Calculated properties

fluorite-type PtGa2 [Fm-3m] was studied in GGA-PBEsol, where its bulk elastic modulus equals 133 GPa. Sr2CoRh [R3m] was studied in r2SCAN meta-GGA, where its bulk elastic modulus equals 27 GPa. La2Ru2RhGe [C2/m] was studied in r2SCAN meta-GGA, where its bulk elastic modulus equals 131 GPa. LiFeRh4Al6 [P-3m1] was studied in r2SCAN meta-GGA, where its bulk elastic modulus equals 167 GPa. FeIr3 [P6_3/mmc] was studied in r2SCAN meta-GGA, where its bulk elastic modulus equals 306 GPa. Within r2SCAN meta-GGA, V3Ni2Ge [Fd-3m] is found to have a bulk elastic modulus of 189 GPa. Within r2SCAN meta-GGA, Zn3(PO4)2 [Cmce] is found to have a bulk elastic modulus of 88 GPa. RbLi(NO3)2 [R-3] was studied in r2SCAN meta-GGA, where its bulk elastic modulus equals 24 GPa.